First-principles data

a search for surface states (r2SCAN) predicts that Sr₂ZnMoO₆ [P2₁/c] (remark: may differ on a face or cut of like energy) has a calculated combined extension of occupied and unoccupied surface states into the gap of 0.41 eV, a calculated in-gap extent of occupied surface states above the bulk VBM of 0.41 eV and a calculated band gap narrowing due to unoccupied surface states of 0.00 eV.
r2SCAN+rVV10 predicts that Ag2CdGeTe2S2 [C2] has a mean atomic volume of 27 A^3/atom.